Task: estimate the vdW-DF result for the (101) surface plane of GaZn4Ca5 (#123) (slab thickness = 14.2 Å) (remark: doubtful: it includes the strain energy of another functional's geometry).
Answer: surface energy 1.07 J/m²

Q: What does SevenNet-l3i5 (machine-learned potential) give for the (110) surface plane of AlCo8 (#139) (slab thickness = 10.5 Å)?
A: The surface energy is 2.40 J/m².

Task: estimate the GGA-PBEsol result for the (010) surface plane of Al4InAs3Sb2 (#8) (slab thickness = 6.3 Å).
Answer: surface energy 0.68 J/m²

Q: What does GGA-PBEsol give for the (110) surface plane of Ga3Co2Mn (#123) (slab thickness = 3.9 Å)?
A: The surface energy is 1.82 J/m².

Task: estimate the HSE result for the (100) surface plane of TaHfC2 (#129) (slab thickness = 4.8 Å) (remark: doubtful: it includes the strain energy of another functional's geometry).
Answer: surface energy 3.89 J/m²

Q: What does LDA give for the (110) surface plane of CrPdO4 (#109) (slab thickness = 8.9 Å) (remark: doubtful: it includes the strain energy of another functional's geometry)?
A: The surface energy is 0.92 J/m².

Q: What does GGA-PBEsol give for the (11-20) surface plane of InZnPS (#160) (slab thickness = 4.0 Å)?
A: The surface energy is 0.45 J/m².

Q: What does r²SCAN give for the (001) surface of Sr8N4O (F-43m) (5.4 Å film)?
A: The surface energy is 0.43 J/m².

Task: estimate the PET-MAD-S 1.6 (machine-learned potential) result for the (100) surface of TaSn2 (Fddd) (5.6 Å film).
Answer: surface energy 1.11 J/m²

Task: estimate the HSE result for the (110) surface plane of Al5CuCo2Ru2 (#123) (slab thickness = 6.3 Å) (remark: doubtful: it includes the strain energy of another functional's geometry).
Answer: surface energy 2.18 J/m²

Q: What does r²SCAN give for the (100) surface plane of InPd7 (#139) (slab thickness = 3.9 Å)?
A: The surface energy is 1.64 J/m².

Q: What does PET-MAD-S 1.6 (machine-learned potential) give for the (100) surface plane of CdSr2Sb2 (#36) (slab thickness = 9.5 Å)?
A: The surface energy is 0.79 J/m².